gas-phase reaction Zr(NHMe)(OMe)3 → ZrH(OMe)3 + HN=CH2; CCSD(T)//PBE0-D3(BJ) (remark: not checked against measurements); reaction enthalpy at 298 K 192.7 kJ/mol
non-crystalline InGaZnO4 formed by cooling at 270 kelvin per picosecond, O atom (bonded to 1 In and 3 Zn; 2.85 Å from the defect) at interstitial H (charge -1; as a hydroxyl; nearest metals Zn at 2.4 Å, Zn at 2.5 Å, Ga at 2.5 Å, Zn at 2.9 Å and Zn at 3.1 Å); r2SCAN (remark: such values missed their lab check; a learned potential made the glass; metals trap two of the electrons, and in HSE06 such forms are almost never as stable as charge +1); quadrupole coupling C_Q of ¹⁷O -0.99 MHz; field-gradient asymmetry η 0.87
alpha-quartz SiO2 in P3221, trigonal, Mg-N pair (MgSi–NO), charge +1, spin 1, about C1 symmetry; HSE06 (remark: such values missed their lab check; not corrected for spin contamination); zero-field splitting D (spin-spin part only) 40392 MHz; size of the zero-field splitting E (spin-spin part only) 334 MHz
*CHCHCHCHC → *CHCCHCHC + *H over W(110); rev-vdW-DF2 (remark: this method missed its lab check); activation barrier from the adsorbed reactant 0.30 eV
adsorbate-free Ir(111), surface Ir atom (bonded to 9 Ir, and to N of the adsorbate; 0.1 Å above the adsorbate-free surface's top heavy atom) beside intact adsorbed aniline, coverage 0.98 per nm²; PBEsol ΔSCF on r2SCAN+rVV10 geometries (remark: its lab check passed, but had no case like this); core-level Ir 4f7/2 binding energy (from the Fermi level, calibrated to one measured line) 60.65 eV; core-level Ir 4f7/2 binding-energy shift (relative to the substrate's own line) -0.16 eV
gaseous NiF(dmap), name: (1-dimethylamino-2-propoxo)fluoronickel; ωB97M-V//ωB97X-D3(BJ) (remark: spin-contaminated); O 2p share of the orbital emptied by vertical ionization 30 %; N 2p share of the orbital emptied by vertical ionization 25 %; Ni 3d share of the orbital emptied by vertical ionization 24 %; H 1s share of the orbital emptied by vertical ionization 6 %; C 2p share of the orbital emptied by vertical ionization 4 %; root-mean-square radius of the orbital emptied by vertical ionization 1.8 Å
beta-Si3N4, Re substituting for Si (ReSi), net spin 1 μB at charge -4 and 2 μB at charge -5, in a metastable form at charge -5; HISS (remark: one charge is never the lowest (negative U); an unsure charge correction); mass-weighted displacement ΔQ between the charge states (-4/-5) 2.32 amu^½ Å; largest displacement of an atom between the charge states (-4/-5) 0.29 Å
unsupported (100) slab of rutile TiO2 (space group P42/mnm) containing 6 cation layers, 2×2 cell, with 3 HF taken up on each face per 54 Å² cell; one-shot HSE06 on r2SCAN+rVV10 orbitals and geometries (remark: not checked against measurements); surface energy (mean of both faces, relative to the crystal and free HF at 0 K) -0.3 J/m²; energy change from the bare film (per HF taken up, negative if favorable) -1.186 eV